Simulation summary

According to RPBE, Rh self-diffusion along the Σ5 (001) twist grain boundary in fcc Rh (remark: the same calculation in r2SCAN missed its lab check; may depend on the cell's width) has a diffusion barrier of the Rh self-interstitial along [310] of 0.41 eV and a diffusion barrier of the Rh self-interstitial along [-130] of 0.41 eV. According to RPBE, Rh self-diffusion along the coincidence interface of Rh(111) with N-terminated WC-type TaN(0001) (matched at 16:13 surface cells, rotated by 13.9°, TaN strained by 1.5% and 1.5%) (remark: the same calculation in r2SCAN missed its lab check; an idealized interface; may depend on the cell's width) has a diffusion barrier of the Rh self-interstitial along [-101] of 1.29 eV and a diffusion barrier of the Rh self-interstitial along [1-21] of 1.29 eV. At the r2SCAN level, Rh self-diffusion along the coincidence interface of Rh(111) with O-terminated α-quartz SiO2(0001) (matched at 13:4 surface cells, rotated by 13.9°, SiO2 strained by -1.5% and -1.5%) (remark: this method missed its lab check; an idealized interface; metastable, as the host can rebuild around the defect) shows a diffusion barrier of the Rh self-interstitial along [-101] of 2.04 eV and a diffusion barrier of the Rh self-interstitial along [1-21] of 2.04 eV.